Compound	Symmetry	Method	Result
GaPSe$_3$S	P1, No. 1	r²SCAN+rVV10	field gradient Vzz (Ga) 2.54 ×10²¹ V/m²; field gradient's asymmetry (Ga) 0.39; quadrupole coupling size (Ga) 10.5 MHz; highest NQR line (Ga) 5.39 MHz; field gradient Vzz (P) 0.29 ×10²¹ V/m²; field gradient's asymmetry (P) 0.83
sodium strontium lead bromide (Na$_2$SrPbBr$_6$)	R3, No. 146	r²SCAN shifted to the HSE06 gap + SOC	refractive index at 589 nm (across c) 1.95; refractive index at 589 nm (along c) 1.92